r²SCAN molecular dynamics run on aminated monoclinic HfO2(001), with 3.8 bridging NH2 and 3.8 bridging OH per nm², then modified (added HCl: 1.9 per nm²), recoil ejection of HfCl from the surface, outward-normal kick to the whole HfCl group incl. shared ligands, 6 Hf-O and 1 Cl-Hf bonds to the surface, Hf 3.18 Å below the highest atom, 1.06 nm² cell, 0 K, one trajectory, 25.11 eV recoil, departing fragment = kicked atoms plus ligands that stayed on them, minus any that broke away (remark: may be off, as the trajectory didn't conserve energy well) finished: greatest force pulling the departing fragment back = 7.56 eV/Å, rise of the departing fragment at the greatest force = 0.62 Å
r²SCAN+rVV10 run on bare Co(0001), band of the symmetric Co-Mo stretch of Mo bonded to Cl, four Co and two O (mixed with the motion of the slab's own bonds; one mode per cell) at the reacting site after the step MoO2Cl2 → MoO2Cl* + Cl*, 0.8 nm² cell (remark: the product may have lower forms; less sure, as it couples to atoms that were held) finished: share of the named motion in the band = 34 %